Computed values

When TlK2RbBr4 (space group P2/m) (+2.4% biaxial strain in the (001) plane) is calculated with RS-DDH+SOC, the calculated band gap is 5.71 eV.
We ran GW (G0W0 from LDA) on Mg2Si2P3Sb (space group C2) and found that its calculated band gap is 1.54 eV.
When Zn2CuPd3 (space group P4/mmm) is calculated with HSE12s, the calculated band gap is 0.00 eV.
When Sc2SeTe (space group P63/mmc) is calculated with DFT (PBEsol), the calculated band gap is 0.00 eV.
We ran HSE12s on MnSiAl (space group P4_2/mmc) and found that its calculated band gap is 0.00 eV.
We ran hybrid DFT (HSE06) on rock-salt SnAs (space group Fm-3m) and found that its calculated band gap is 0.00 eV.
When CuPt2Mo4Nb (space group P-4m2) is calculated with HISS, the calculated band gap is 0.00 eV.
We ran DD-RSH-CAM+SOC on TiZrSi2O8 (space group Immm) and found that its calculated band gap is 4.21 eV.
We ran AM05+SOC on SnGe4Pb7 (space group P3m1) and found that its calculated band gap is 0.00 eV.
When Al3BN4 (space group P-43m) (at 1.5 GPa) is calculated with hybrid DFT (HSE06), the calculated band gap is 4.65 eV.
When NiCoTe4 (space group P2/m) is calculated with BEEF-vdW, the calculated band gap is 0.00 eV.
We ran PBEsol+DMFT on Ga2TiMg (space group P4/mmm) (-0.8% uniaxial strain along [001]) and found that its calculated band gap is 0.00 eV.
We ran r2SCAN+rVV10 on Bi3Ir4Hf4Sb (space group P-43m) and found that its calculated band gap is 0.19 eV.
We ran CAM-B3LYP on Mg2Zn3S3Te2 (space group R3m) (-1% uniaxial strain along [1-100]) (remark: doubtful: the k-mesh, or the interpolation on it, may be too coarse) and found that its calculated band gap is 4.90 eV.
When Si2Ge3C (space group Imm2) (at 10 GPa) is calculated with MS-B86bl (remark: doubtful: the cell isn't fully relaxed), the calculated band gap is 0.00 eV.
We ran hybrid DFT (HSE06) on Ca2NaSbO (space group P4/mmm) (on the lattice of NaCa2AsO) and found that its calculated band gap is 1.13 eV.